DFT results

| crystal | space group | case | method | remark | result |
|---|---|---|---|---|---|
| Hf | P6₃/mmc | silver diffusing interstitially | PBEsol on r2SCAN geometries | the same calculation in r2SCAN missed its lab check | highest saddle-point energy relative to the substitutional solute 3.33 eV |
| HF-induced splitting of SiF₃-Ge(GeH₃)₃ (SiGe model cluster) at its Si–Ge bond under aqueous conditions | - | microsolvated by 3 extra waters, 1 mol/L etchant, associative route | ωB97M-V/SMD//B3LYP-D4 | this method missed its lab check | G(reactant complex) − G(separated reactants) at 25 °C 31.5 kJ/mol; relative Gibbs energy of intermediate 1 (adduct, 25 °C, separated reactants = 0) 9.2 kJ/mol; ΔG_TS2 relative to the free reactants (Si-Ge breaking, T = 25 °C) 72.9 kJ/mol; second-intermediate free energy referenced to the free reactants (bond broken, entering group bonded to the centre, 25 °C) 64.7 kJ/mol; G_rel of TS3 (Si–O formation + H transfer, 25 °C, zero at isolated reactants) 66.4 kJ/mol; free energy of the product complex with respect to the isolated reactants at 25 °C -68.2 kJ/mol |
| non-crystalline Ga₂O₃ | - | O atom (bonded to 3 Ga; 3.72 Å from the defect) at an O vacancy holding one H (charge -1; as H on metal; the missing O was bonded to 3 Ga; nearest metals Ga at 1.6 Å, Ga at 1.9 Å, Ga at 2.1 Å, Ga at 3.2 Å and Ga at 3.4 Å) | HSE06 on r2SCAN geometries | such values missed their lab check; a learned potential made the glass; metals trap two of the electrons | ¹⁷O quadrupole coupling constant (C_Q) 5.86 MHz |
| Al₂O₃ layer on the (0001) surface of GaN | - | O atom (bonded to 3 Al at 1.74 to 1.83 Å; 3.4 Å from the defect's centre; 1.4 Å into the amorphous Al2O3 from the interface at the N face (000-1) of GaN) at an N dangling bond (backed by three Ga) with O in place of the N (charge 0; 1.2 Å into the GaN from the interface at the N face (000-1) of GaN) in a stack | HSE06 ΔSCF | atoms' shifts narrowly missed their lab check; one small model of the interface; the glass has partly ordered | O 1s core-electron binding energy shift (ΔCEBE), zeroed at the interior average of the amorphous Al₂O₃ film without the defect -0.07 eV |